Computed values

We ran PET-OMat-S+D3(BJ) (machine-learned potential) on rocksalt NaBr (Fm-3m) (+2.4% biaxial strain in the (001) plane) and found that its E_strained − E_unstrained is 4.407 meV/atom and its avg. in-plane stress (+ = tension) is 1.083 GPa.

When FeCoNi2 (Pmma) (+1.6% biaxial strain in the (001) plane) is calculated with EAM (force field), the E_strained − E_unstrained is 5.281 meV/atom and the avg. in-plane stress (+ = tension) is 4.629 GPa.

We ran CHGNet 0.3.0 (machine-learned potential) on double perovskite Ba2MgWO6 (Fm-3m) (-0.8% biaxial strain in the (001) plane) and found that its E_strained − E_unstrained is 0.784 meV/atom and its avg. in-plane stress (+ = tension) is -1.172 GPa.

When Ga3AlO6 (Cm) (-1.5% uniaxial strain along [001]) is calculated with GFN1-xTB (tight binding), the E_strained − E_unstrained is 1.136 meV/atom and the uniaxial normal stress (compression negative) is -2.200 GPa.

When TiKS2 (R-3m) (+1.5% biaxial strain in the (11-20) plane) is calculated with MACE-MPA-0 (machine-learned potential), the E_strained − E_unstrained is 3.253 meV/atom and the avg. in-plane stress (+ = tension) is 1.601 GPa.

When Au3RbPI (P3m1) (+3% shear strain between [11-20] and [0001]) is calculated with DFT-LDA (remark: doubtful: it relaxed to a cell whose proportions differ from the given one's by over 8%), the E_strained − E_unstrained is 1.173 meV/atom and the τ_shear is 0.463 GPa.

When Sn3S2Se4 (C2/m) (+1.5% biaxial strain in the (100) plane) is calculated with PET-OMAD-S+D3(BJ) (machine-learned potential), the E_strained − E_unstrained is 2.321 meV/atom and the avg. in-plane stress (+ = tension) is 1.069 GPa.

We ran GGA-PBE on ordered LiTa0.5Nb0.5O3 (R3) (+3.6% shear strain between [0001] and [1-100]) and found that its E_strained − E_unstrained is 0.692 meV/atom and its τ_shear is 0.521 GPa.

When Cd2PbF6 (I4/mmm) (+1.5% biaxial strain in the (001) plane) is calculated with GGA-PBE, the E_strained − E_unstrained is 2.579 meV/atom and the avg. in-plane stress (+ = tension) is 2.129 GPa.

When GaLiGe (P6_3mc) (-2% biaxial strain in the (0001) plane) is calculated with AM05, the E_strained − E_unstrained is 7.064 meV/atom and the avg. in-plane stress (+ = tension) is -3.469 GPa.

We ran GGA-PBE on InScO3 (R32) (-1% biaxial strain in the (0001) plane) and found that its E_strained − E_unstrained is 2.752 meV/atom and its avg. in-plane stress (+ = tension) is -3.158 GPa.

When 2H-WSe2 (P63/mmc) (+1% biaxial strain in the (0001) plane) is calculated with PBE+D3(BJ), the E_strained − E_unstrained is 2.736 meV/atom and the avg. in-plane stress (+ = tension) is 2.244 GPa.

We ran GGA-PBE on ordered Sc0.8In0.2N (C2/m) (+1.6% biaxial strain in the (001) plane) (remark: doubtful) and found that its E_strained − E_unstrained is 6.815 meV/atom.

We ran PET-OMAD-S (machine-learned potential) on Cs2Sn2Cl3Br3 (Pmm2) (+1.2% biaxial strain in the (001) plane) and found that its E_strained − E_unstrained is 1.113 meV/atom and its avg. in-plane stress (+ = tension) is 0.405 GPa.

When Sn2SiGeO8 (Immm) (+2% biaxial strain in the (001) plane) is calculated with MACE-MPA-0 (machine-learned potential), the E_strained − E_unstrained is 15.13 meV/atom and the avg. in-plane stress (+ = tension) is 10.88 GPa.

We ran rigid-ion Morse (force field) on ordered Ba0.5Sr0.5TiO3 (Fm-3m) (+3% uniaxial strain along [111]) and found that its E_strained − E_unstrained is 10.31 meV/atom and its uniaxial normal stress (compression negative) is 8.766 GPa.

We ran GGA-PBEsol on CSi9 (I-4) (+4.5% shear strain between [100] and [001]) and found that its E_strained − E_unstrained is 9.881 meV/atom and its τ_shear is 4.001 GPa.

We ran MACE-MPA-0 (machine-learned potential) on ZnMg6S7 (R-3m) (+1.5% uniaxial strain along [0001], other dimensions held) and found that its E_strained − E_unstrained is 1.699 meV/atom and its uniaxial normal stress (compression negative) is 2.043 GPa.

When WLi2O4 (Fd-3m) (-2.4% biaxial strain in the (001) plane) is calculated with optB88-vdW, the E_strained − E_unstrained is 4.835 meV/atom and the avg. in-plane stress (+ = tension) is -3.080 GPa.

When NiPdCoFe (Pmmm) (+1.2% shear strain between [001] and [100]) is calculated with PET-OMat-S (machine-learned potential), the E_strained − E_unstrained is 0.623 meV/atom and the τ_shear is 1.352 GPa.

When GaFeMnAs (P2_1) (+1.5% biaxial strain in the (010) plane) is calculated with PET-OMat-S (machine-learned potential), the E_strained − E_unstrained is 3.773 meV/atom and the avg. in-plane stress (+ = tension) is 2.976 GPa.

We ran rSCAN on orthorhombic perovskite NbKO3 (+0.75% shear strain between [100] and [010]) and found that its E_strained − E_unstrained is 0.095 meV/atom and its τ_shear is 0.717 GPa.

We ran GGA-PBEsol on a freestanding sheet of Ge2SbScSe5 (+2% biaxial strain in its plane) and found that its E_strained − E_unstrained is 5.857 meV/atom and its mean in-plane 2D stress (positive = tensile) is 3.217 N/m.

We ran SevenNet-0 (machine-learned potential) on ordered PbHf0.5Ti0.5O3 (Fm-3m) (+2.4% uniaxial strain along [110], other dimensions held) and found that its E_strained − E_unstrained is 5.112 meV/atom and its uniaxial normal stress (compression negative) is 4.925 GPa.